Task: estimate the HSE06@PBE result for Ge<sub>2</sub>Si(100) surface (C2/m) (6.0 Å film with H-terminated surfaces).
Answer: IP 4.95 eV